crystal, symmetry, theory, ε(0)
monoclinic Ge3O8Sn, #5, PBEsol, 6
cubic Ba4S3Te, #221, PBEsol, 19
zinc-blende beryllium sulfide, -, PBE, 7
BaSr3Te4, Pm-3m, PBEsol, 13